Computed values

SrInS2Cl (space group #12)
functional: DFT-PBEsol
mean electronic relative permittivity: 4.789
long-wavelength refractive index (mean over directions): 2.188

ordered AlP0.5As0.25Sb0.25 (space group #25)
functional: DFT-PBEsol
remark: doubtful
mean electronic relative permittivity: 9.777
mean lattice thermal conductivity at 300 K: 28.44 W/(m K)
mean lattice thermal conductivity at 300 K with a single isotope of each element: 28.88 W/(m K)
long-wavelength refractive index (mean over directions): 3.127

CdZnGeSe4 (space group I-4), -1.2% uniaxial strain along [100]
functional: DFT-PBEsol
remark: doubtful
mean electronic relative permittivity: 8.672
long-wavelength refractive index (mean over directions): 2.945

InGaGe2O7 (space group #74)
functional: DFT-PBEsol
remark: doubtful
mean electronic relative permittivity: 4.935
long-wavelength refractive index (mean over directions): 2.221

Rb3KH4 (space group Pm-3m)
functional: DFT-r2SCAN
mean electronic relative permittivity: 2.624
long-wavelength refractive index (mean over directions): 1.620
birefringence (extraordinary less ordinary index): 0.000

cadmium(II) sulfide (space group #136), -2.4% uniaxial strain along [110]
functional: DFT-PBEsol
remark: doubtful
mean electronic relative permittivity: 5.960
long-wavelength refractive index (mean over directions): 2.441
observed: unstrained CdS (P63mc): electronic permittivity 5.3; unstrained CdS (greenockite, P63mc): refractive index 2.506 (at 589 nm, anisotropic crystal)

Ag2LiRhH6 (space group #225)
functional: r2SCAN+D3(BJ)-ATM
mean electronic relative permittivity: 6.300
long-wavelength refractive index (mean over directions): 2.510
birefringence (extraordinary less ordinary index): 0.000

ordered Ba0.5Sr0.5Ga2O4 (space group #162)
functional: DFT-r2SCAN
mean electronic relative permittivity: 3.262
long-wavelength refractive index (mean over directions): 1.806
birefringence (extraordinary less ordinary index): -0.060